Simulation summary

We ran DFT (r2SCAN) on a single Co interstitial in bond-switching amorphous SiO<sub>2</sub> of ordinary density (in charge state +1, mean value across supercells) (remark: the glass is a bond-switching model) and found that its Bader charge of Co at the start of migration is 0.82 e, its net spin moment at the initial site of the migration path is 2 Bohr magnetons, its nearest-neighbor distance of Co in the initial state of migration is 2.12 Å and its strain energy of the glass in the initial state of migration is 0.54 eV.